Calculated properties

We ran GGA-PBEsol on Cs3PoF (Pm-3m) and found that its bulk modulus is 17 GPa.